Calculated properties

The reaction C4H10N* → C4H9* + HN* at a full inhibitor layer of butylamine (bound by BuNH2 → C4H10N* + ½ H2; 5.9 per nm²) on clean (110) surface of molybdenum (A = 1.54 nm² per cell) was studied in RPBE//r2SCAN+rVV10 (remark: r2SCAN+rVV10 missed its lab check on layers' densities and losses; the products may lie far above their lowest places), where its reaction energy before product desorption equals 0.07 eV.

Within r2SCAN+rVV10, the reaction O-H* + MoCl5 → O-MoCl4* + HCl at a full inhibitor layer of bis(dimethylamino)dimethylsilane (bound by SiMe2(NMe2)2 + H* → SiC4H12N* + C2H7N; 1.7 per nm²), less one molecule per cell, on amorphous HfO₂ surface bearing 6.7 OH groups per nm² (A = 1.19 nm² per cell) (remark: not checked against measurements; one patch of a glass that a learned potential made) is found to have a reaction energy from the separated reactants to the adsorbed products of -1.77 eV and a ΔE, separated reactants → separated products of -1.33 eV.

Within HSE06-D3(BJ)//r2SCAN+rVV10, the reaction O-H* + RuCp2 → O-Ru(C5H5)* + CpH (RuCp2 = bis(cyclopentadienyl)ruthenium) on α-cristobalite SiO₂(101) surface with a single-silanol density of 4.9 nm⁻² (A = 1.63 nm² per cell) (remark: not checked against measurements) is found to have a reaction energy from the separated reactants to the adsorbed products of 0.58 eV, a ΔE, separated reactants → separated products of 2.22 eV and a desorption energy of the gaseous by-product of 1.64 eV.

The reaction Ru(tmm)(CO)3 → Ru(tmm)(CO)2* + CO* (Ru(tmm)(CO)3 = tricarbonyl(trimethylenemethane)ruthenium) at a full inhibitor layer of aniline (bound by aniline → C6H6N* + ½ H2; 3.9 per nm²) on bare Cu(100) (1.01 nm² cell) was studied in r2SCAN+rVV10 (remark: not checked against measurements; a surface atom is drawn up, over an unknown barrier), where its reaction energy from the separated reactants to the adsorbed products equals 1.92 eV.

Within optB88-vdW//r2SCAN+rVV10, the reaction MoO2Cl2 → MoO2Cl* + Cl* at a full inhibitor layer of octylphosphonic acid (bound by OctPO3H2 → PC8H18O3* + ½ H2; 5.0 per nm²), less one molecule per cell, on bare TiN(100) slab (A = 1.78 nm² per cell) (remark: not checked against measurements; its electronic state is in doubt) is found to have a reaction energy from the separated reactants to the adsorbed products of 0.05 eV.

The reaction Ru(tmm)(CO)3 → Ru(tmm)(CO)2* + CO* (Ru(tmm)(CO)3 = tricarbonyl(trimethylenemethane)ruthenium) at a full inhibitor layer of acetone (bound by acetone → C3H5O* + ½ H2; 4.4 per nm²), less one molecule per cell, on clean (0001) surface of ruthenium (A = 1.57 nm² per cell) was studied in rev-vdW-DF2//r2SCAN+rVV10 (remark: not checked against measurements; the inhibitors move aside, over an unknown barrier), where its reaction energy from the separated reactants to the adsorbed products equals -1.50 eV.